{"compound": "4H-carborundum", "system": "complex formed by a P-for-C substitution and a N interstitial, 4H, q = 0, C site (4 × Si at 1.88–1.90 Å)", "method": "r2SCAN meta-GGA", "remark": "such values missed their lab check", "initial-state C 1s core-level binding energy shift relative to the pristine crystal for an atom 4.1 Å from the defect center (higher value of 2 inequivalent site types at that distance) [eV]": -0.07}